1. NbSnS4 (P2/m): PBE+D3(BJ) (remark: without LO-TO splitting) highest-frequency Γ mode without LO–TO splitting 330 cm-1
2. hexagonal Ga₂SeS (P6̄m2, No. 187), Cd_Ga center (next to 1 Ga and 3 Se), 1 out of 16: LDA (remark: doubtful) total spin magnetic moment of the cell 0.013 μB, largest single-site spin moment (m_max) 0.001 μB
3. φ-AgIn₂, (101) surface, 8.9 Å slab: PET-MAD-S 1.6 (machine-learned potential) surface energy σ 0.55 J m-2
4. chalcopyrite-type ZnSnSb₂, Sbᵢ× center, 32 atoms/cell: PBEsol maximum displacement of a host atom from its unrelaxed position 1.879 Å
5. rhombohedral BiI₃, nanosheet, 3L: LDA electron affinity 4.19 eV
6. rhombohedral SnGeSTe (R3m, No. 160): PET-OMAD-S (machine-learned potential) cell volume per atom 25.1 Å³/atom
7. rhombohedral Ba₂OS (R3̄m, No. 166), (112̄0) surface, 4.1 Å slab: PBEsol electron affinity 1.50 eV
8. Sn2S3Se (Cm), sheet, 1 layer: LDA (remark: doubtful) valence band maximum below the vacuum level 6.46 eV
9. monoclinic Sc₃GaBAlN₆ (Cm, No. 8): PBEsol heat of formation -1.24 eV atom⁻¹
10. tetragonal YRu₂Si₂ (I4/mmm, No. 139), Y_Ru× center, 25 atoms/cell: r2SCAN electronic DOS in a window of about ±0.4 eV centered on the Fermi energy 0.502 states/eV per atom
11. 2H-MoS2 (P63/mmc), Re substituting for Mo, 1 in 8: PBEsol (remark: doubtful: it includes the strain energy of another functional's geometry) energy of substitution 1.89 eV
12. B1 YN, (001) surface, 7.4 Å slab: PBE mean NN distance 2.369 Å, film thickness measured between the outermost atomic centers 4.766 Å, minimum atomic pair distance r_min 2.355 Å